{"compound": "rutile TiO2", "space_group": "P42/mnm", "system": "Os on Ti's site, net spin 0 μB at charge +4 and 1 μB at charge +3", "method": "DD-r2SCAN", "remark": "an unsure charge correction; depends on the cell's size; such values missed their lab check", "vertical emission energy if radiative (electron capture at charge +4) [eV]": 1.93}
{"compound": "wurtzite AlN", "space_group": "No. 186", "system": "Mo-on-Al substitution (Mo_Al), net spin 1 μB at charge +2 and 2 μB at charge +1", "method": "HSE06", "remark": "such energies were too low in their lab check", "vertical emission energy if radiative (electron capture at charge +2) [eV]": 3.18, "vertical photoionization energy (electron release from charge +1) [eV]": 4.73, "vertical emission energy if radiative (hole capture at charge +1) [eV]": 0.87, "vertical photoionization energy (hole release from charge +2) [eV]": 2.41}
{"compound": "monoclinic InGaZnO4", "space_group": "No. 10", "system": "Mg–F defect pair (Mg_Zn–F_i), with its cations ordered, net spin 1 μB at charge 0 and 0 μB at charge -1", "method": "DD-r2SCAN", "remark": "the same atoms are lower as another defect; such values missed their lab check", "vertical emission energy if radiative (electron capture at charge 0) [eV]": 0.64, "vertical photoionization energy (electron release from charge -1) [eV]": 3.75, "vertical emission energy if radiative (hole capture at charge -1) [eV]": 0.33, "vertical photoionization energy (hole release from charge 0) [eV]": 3.44}
{"compound": "wurtzite ZnO", "space_group": "P63mc", "system": "Ga on Zn's site next to a vacancy of Zn, net spin 2 μB at charge +1 and 1 μB at charge 0", "method": "r²SCAN", "remark": "less sure for a partly filled level; one charge would lose its carrier to a band; such energies were too low in their lab check", "vertical emission energy if radiative (electron capture at charge +1) [eV]": 1.14, "vertical photoionization energy (hole release from charge +1) [eV]": 0.12}
{"compound": "monoclinic HfO2", "system": "Ba–H defect pair (Ba_Hf–H_i), net spin 0 μB at charge +1 and 1 μB at charge 0", "method": "r²SCAN", "remark": "one charge is never the lowest (negative U); such energies were too low in their lab check", "vertical emission energy if radiative (electron capture at charge +1) [eV]": 0.37}
{"compound": "4H-SiC", "system": "Al-on-C substitution (Al_C), on the quasi-cubic site of C, net spin 1 μB at charge +2 and 2 μB at charge +1, in a metastable form at charge +1", "method": "DD-r2SCAN", "remark": "the same atoms are lower as another defect; the spin is unsure; such values missed their lab check", "vertical emission energy if radiative (electron capture at charge +2) [eV]": 1.30, "vertical photoionization energy (electron release from charge +1) [eV]": 3.03, "vertical emission energy if radiative (hole capture at charge +1) [eV]": 0.47, "vertical photoionization energy (hole release from charge +2) [eV]": 2.20}
{"compound": "diamond cubic Si", "system": "As–Si defect pair (As_Si–Si_i), net spin 1 μB at charge +2 and 0 μB at charge +1, in a metastable form at charge +1", "method": "HISS", "remark": "one charge is never the lowest (negative U); it has rearranged away from the named sites; the pair isn't bound at some charges; such values missed their lab check", "vertical emission energy if radiative (electron capture at charge +2) [eV]": 0.61, "vertical photoionization energy (electron release from charge +1) [eV]": 1.16, "vertical emission energy if radiative (hole capture at charge +1) [eV]": 0.26, "vertical photoionization energy (hole release from charge +2) [eV]": 0.80}
{"compound": "rutile SnO2", "space_group": "No. 136", "system": "Mg-on-Sn substitution (Mg_Sn), net spin 1 μB at charge -1 and 0 μB at charge -2", "method": "HISS", "remark": "such values missed their lab check", "vertical emission energy if radiative (electron capture at charge -1) [eV]": 0.71, "vertical photoionization energy (electron release from charge -2) [eV]": 3.53, "vertical emission energy if radiative (hole capture at charge -2) [eV]": 0.52, "vertical photoionization energy (hole release from charge -1) [eV]": 3.34}
{"compound": "α-quartz SiO2", "space_group": "P3221", "system": "C on Si's site next to a vacancy of O, net spin 0 μB at charge +2 and 1 μB at charge +1, in a metastable form at charge +2", "method": "HISS", "remark": "one charge is never the lowest (negative U); such values missed their lab check", "vertical emission energy if radiative (electron capture at charge +2) [eV]": 2.12, "vertical photoionization energy (electron release from charge +1) [eV]": 7.60, "vertical emission energy if radiative (hole capture at charge +1) [eV]": 1.37, "vertical photoionization energy (hole release from charge +2) [eV]": 6.86}
{"compound": "ZB GaAs", "system": "Si–vacancy defect pair (Si_As–Vac_Ga), net spin 0 μB at charge 0 and 1 μB at charge -1", "method": "HISS", "remark": "it has rearranged away from the named sites; the same atoms are lower as another defect; one charge is never the lowest (negative U); such values missed their lab check", "vertical emission energy if radiative (electron capture at charge 0) [eV]": 0.27, "vertical photoionization energy (hole release from charge 0) [eV]": 1.45}
{"compound": "beta-Ga2O3", "space_group": "No. 12", "system": "Hf–vacancy defect pair (Hf_Ga–Vac_Ga), on the Ga site with 4 O neighbours at a mean 1.84 Å and the Ga site with 4 O neighbours at a mean 1.84 Å, net spin 2 μB at charge +2 and 1 μB at charge +1", "method": "DD-r2SCAN", "remark": "one charge is never the lowest (negative U); the pair isn't bound at some charges; the host also self-traps holes; such values missed their lab check", "vertical emission energy if radiative (hole capture at charge +1) [eV]": 0.36, "vertical photoionization energy (hole release from charge +2) [eV]": 4.67}
{"compound": "alpha-Al2O3", "space_group": "R-3c", "system": "interstitial Ni, net spin 1 μB at charge +3 and 2 μB at charge +2", "method": "HSE06", "remark": "such energies were too low in their lab check", "vertical emission energy if radiative (electron capture at charge +3) [eV]": 6.04, "vertical photoionization energy (hole release from charge +3) [eV]": 2.08}